First-principles data

| Compound | Symmetry | Theory | Remark | Formation energy from the elements [eV/atom] |
|---|---|---|---|---|
| ScSbO3 | R3m, rhombohedral | LDA | doubtful: it includes the strain energy of another functional's geometry | -2.56 |
| zinc metagermanate ilmenite | - | PBEsol | - | -1.68 |